First-principles data

crystal & case & theory & remark & C_Q (e²qQ/h) of ¹¹⁵In [MHz] & EFG asymmetry parameter η \\
\hline
InGaZnO4 in the amorphous phase & In atom (bonded to 5 O at 2.10 to 2.20 Å), defect-free, melt-quenched sample 2 & r2SCAN & such values missed their lab check, which had only other elements; a learned potential made the glass & 188 & 0.68 \\